{"formula": "bare Ru(0001) versus amorphous Si3N4 with 4.3 NH2 and 4.3 NH per nm²", "case": "initial uptake of bis(ethylcyclopentadienyl)ruthenium after the inhibitor acetylacetone (enol) (100 Pa; a full layer wherever it stays), precursor at 10 Pa", "xc": "transition-state theory on r2SCAN+rVV10 (no better than guessing on published processes)", "remark": "this method missed its lab check on sticking probabilities; first steps on ideal surfaces, not a film's selectivity; one patch of a glass that a learned potential made; the slab has a lower form; this approach missed its lab check on selectivity; uptake on Ru(0001) is rough; uptake on Si3N4 is rough", "log10 of the ratio of the uptake rate on Ru(0001) to that on Si₃N₄ at 150 °C": 21.0, "log10 of the ratio of the uptake rate on Ru(0001) to that on Si₃N₄ at 250 °C": 16.9, "log10 of the ratio of the uptake rate on Ru(0001) to that on Si₃N₄ at 350 °C": 14.2}